We ran rVV10 on gallium antimonide [I4mm] (at 1.5 GPa) and found that its DOS at EF is 0.574 states/eV per atom and its average vF is 8.027 10⁵ m/s. We ran DFT-r2SCAN on Mn2PBr [P3m1] and found that its DOS at EF is 0.267 states/eV per atom, its average vF is 1.651 10⁵ m/s and its maximum atom-resolved spin moment is 4.020 μ_B. When TiCo [P4/nmm] is calculated with DFT (LDA), the DOS at EF is 1.587 states/eV per atom, the average vF is 1.594 10⁵ m/s, the spin polarization near EF is -7.69 % and the maximum atom-resolved spin moment is 0.726 μ_B. When YHfZr3AlN2 [P3m1] (at 15 GPa) is calculated with optB88-vdW, the DOS at EF is 0.515 states/eV per atom. We ran DFT (LDA) on TaNbN2 [P-6m2] (at 3 GPa) and found that its DOS at EF is 0.186 states/eV per atom and its average vF is 4.717 10⁵ m/s. We ran PW91 on tetragonal BaNi2As2 [I4/mmm] and found that its DOS at EF is 0.738 states/eV per atom. We ran DFT-r2SCAN on TaSnSe4 [P2/m] and found that its DOS at EF is 0.469 states/eV per atom. We ran DFT (LDA) on RuNiGe2 [P2_1] and found that its DOS at EF is 0.151 states/eV per atom. When manganese [Fm-3m] is calculated with DFT-PBE, the DOS at EF is 1.524 states/eV per atom and the average vF is 3.964 10⁵ m/s. We ran AM05 on Ag5As [R32] (+1.6% biaxial strain in the (0001) plane) and found that its DOS at EF is 0.207 states/eV per atom. When WMo [Cmmm] (+2% biaxial strain in the (100) plane) is calculated with DFT-r2SCAN, the DOS at EF is 0.467 states/eV per atom and the average vF is 8.086 10⁵ m/s. When WPb2 [P6422] is calculated with WC, the DOS at EF is 0.828 states/eV per atom.